Pt(111)/SnO2(110) interface / r2SCAN+rVV10 / interfacial distance 1.82 angstrom